r2SCAN run on Ag5Cu4 [Fmm2, #42] finished: unit-cell edge length a = 3.916 Å, unit-cell edge length b = 11.85 Å, cell length c = 11.45 Å, density = 9.921 g/cm3, mean nearest-neighbor separation = 2.623 Å, shortest interatomic distance d_min = 2.571 Å
HISS run on MgGa2Te4 [I-42m, #121], (101) surface, film 5.4 angstroms in thickness finished: conduction band minimum below the vacuum level = 4.01 eV
r2SCAN run on Ca3Mg2In3 [Immm, #71], (010) surface, film 12.3 angstroms in thickness finished: electronic DOS in a window of about ±0.2 eV centered on the Fermi energy = 0.576 states/eV per atom
HSE06 run on Nb2WSi2 [P4/mbm] finished: electronic DOS in a window of about ±0.2 eV centered on the Fermi energy = 0.422 states/eV per atom
PBEsol run on ZrRuAl [Cmcm] finished: enthalpy of formation = -0.61 eV/atom
PBEsol run on Ti2WCu4Al [P21/m, #11], (100) surface, film 11.6 angstroms in thickness finished: E_surf = 2.33 J m⁻²
r²SCAN+SOC run on Y6RhTe2 [P31m, #157], neutral native tellurium interstitial, 27-atom host supercell finished: electronic DOS in a window of about ±0.4 eV centered on the Fermi energy = 0.741 states/eV per atom
HSE06+D3(BJ) run on CuS2C2O6F6 [P-1] finished: net spin moment = 0.06 μ_B/atom
r2SCAN run on Ag2GaGeTe4 [I-4, #82], neutral germanium antisite on the silver site (site 1 of 2), vs. pure elements, 32 atoms/cell finished: defect formation energy = 1.41 eV
HSE06 run on Sc3SnO [C2/m, #12], manganese at the tin position, 1 of 6 replaced (remark: doubtful: the cell isn't fully relaxed) finished: energy of substitution = 1.28 eV
r2SCAN run on Mg3Sc4Rh [P4/mmm, #123], (110) surface, film 9.2 angstroms in thickness (remark: doubtful) finished: electronic DOS in a window of about ±0.2 eV centered on the Fermi energy = 0.908 states/eV per atom, spin polarization near the Fermi level = 23.51 %, highest spin magnetic moment among all atomic sites = 0.499 μ_B
vdW-DF-cx run on Ba3Pd2Ga2 [Immm, #71] finished: computed energy band gap = 0.00 eV